DFT results

## unsupported 6-cation-layer (001) slab cleaved from ferroelectric o-ZrO2 (Pca21), c-axis polar slab, 1×2 periodicity, 2 × (OH⁻ on the positive, H⁺ on the negative face), 1 La_Zr and 1 F_O per 53 Å² cell, dopants in the top cation layer of the P+ surface
LDA on r2SCAN+rVV10 geometries results
remark: not checked against measurements
La solution energy with hexagonal La2O3 and HF as sources and monoclinic ZrO2 and H2O as sinks: -2.230 eV per La

## freestanding HfO2 membrane with (111) faces and 6 cation layers, derived from the monoclinic P21/c polymorph, bare, doped with 1 La for Hf and 1 interstitial H per 49 Å² cell, dopants in the middle layers
PBEsol on r2SCAN+rVV10 geometries results
remark: not checked against measurements
E_sol (from H2O and hexagonal La2O3, releasing m-HfO2): 0.853 eV per La
abs. change in face-to-face E_vac offset (doped vs. undoped): 0.04 eV